DFT results

diamond cubic Si [Fd-3m], Ge on Si's site next to Te on Si's site, charge 0, atom: Ge with 3 Si at 2.36 to 2.37 Å and 1 Te at 2.76 Å, part of the defect by r²SCAN ΔSCF (remark: such values missed their lab check; one k-point can split like atoms by about 0.3 eV) -> initial-state component of the Ge 2p XPS chemical shift, referenced to germanium substituting for silicon in the 0 charge state 0.43 eV